Sn2SeTe (R-3m)
functional: PBEsol
lowest zone-centre optic mode frequency (negative when imaginary): 28.52 cm^-1

Ca3ZnO4 (Cmmm), -2.4% uniaxial strain along [001]
functional: PBEsol
lowest zone-centre optic mode frequency (negative when imaginary): -74.27 cm^-1
average high-frequency dielectric constant: 4.247
long-wavelength refractive index n$_{∞}$ averaged over polarisation directions: 2.061